DFT results

Compound	System	Theory	Remark	Ga 2p core-level shift (CLS) from the mean Ga binding energy in the pristine film [eV]
a-InGaZnO4 obtained at a quenching rate of 3 K ps⁻¹	Ga atom (with a share of the trapped electrons; neighbours O at 1.87, 1.87 and 1.92 Å; nearest metal In at 2.61 Å; 1.47 Å from the defect) at an O vacancy (charge 0; the missing O was bonded to 1 In, 1 Ga and 1 Zn; nearest metals Ga at 1.5 Å, Zn at 1.8 Å, In at 1.8 Å, In at 3.4 Å and Zn at 3.4 Å)	r2SCAN ΔSCF	not checked against measurements; a learned potential made the glass	-0.17